Simulation summary

The (100) face of ZnBe3O4 (I-42m, #121) (4.0 Å film) was studied in r2SCAN+D3(BJ)-ATM (remark: doubtful: the cells may differ in a second way, such as a distortion that only some of them made, so their differences needn't come from the stated change), where its calculated energy gap equals 1.13 eV. Within r²SCAN, the (001) face of Al8Ga2V (P-1, #2) (13.9 Å film) is found to have a work function φ of 4.36 eV. Within PBEsol, a neutral Al-on-Ga antisite defect (site 4 of 5) in AlGa5P2As4 (Pmm2, #25) (24-atom cell, from the pure elements) is found to have an energy of formation of -0.29 eV. Sc8CS4 (R-3m, #166) was studied in r²SCAN, where its density of states N(E) averaged over approximately EF ± 0.4 eV equals 0.540 states/eV per atom. Substitutional Sc on the Ta site (site 2 of 2) in ordered Ta0.8Nb0.2Ir (P4/mmm, #123) (1 in 16) was studied in PBEsol, where its density of states N(E) averaged over approximately EF ± 0.4 eV equals 0.770 states/eV per atom. A (100) film of CuHfSc (about 8 Å thick, with Au for the outermost Cu) was studied in MGGAC, where its work function φ equals 3.56 eV. Within PBEsol, the (10-10) face of Co2Sc (P63/mmc, #194) (12.4 Å film) is found to have a density of states N(E) averaged over approximately EF ± 0.2 eV of 1.323 states/eV per atom, a spin polarization near EF of -47.73 % and a highest spin magnetic moment among all atomic sites of 1.246 μB. Within mBEEF, the (110) face of Ru3V2Zr (P4/mmm, #123) (6.3 Å film) (remark: doubtful: it includes the strain energy of another functional's geometry) is found to have a specific surface energy of 2.48 J m⁻². Within HISS, the (001) face of InPdBa (C2/m, #12) (11.4 Å film) is found to have a work function φ of 2.22 eV. Within SOGGA, substitutional Cd on the Cu site (site 1 of 2) in BiCu3Se4 (Pmn21, #31) (1 in 12) is found to have a density of states N(E) averaged over approximately EF ± 0.4 eV of 0.604 states/eV per atom. Within HSE06, Bi2Sr3Ba3SbCl3 (Cm, #8) is found to have a calculated energy gap of 1.55 eV. Within Stillinger-Weber (force field), ordered Cd0.2Hg0.2Zn0.6Te (R3m, #160) is found to have an isotropic shear modulus μ (Hill approximation) of 19.35 GPa, an E_Hill of 51.31 GPa, a single-crystal elastic constant C11 of 82.16 GPa, a single-crystal elastic constant C12 of 37.93 GPa, a single-crystal elastic constant C13 of 32.55 GPa and a single-crystal elastic constant C33 of 73.67 GPa.